Computed values

Na_Tl⁰ in Na2TlAs in P21/m, #11 (32-site supercell) was studied in HSE06, where its theoretical largest gap near EF equals 0.714 eV and its theoretical energy of the lowest unoccupied state relative to the highest occupied state equals 0.714 eV.
The (101) surface of α-cristobalite GeO2 in P41212 (12.3 Å film) was studied in HSE06, where its theoretical minimum direct band gap equals 5.116 eV. As measured, bulk GeO2 (rutile, P42/mnm) has a band gap of 4.68 eV.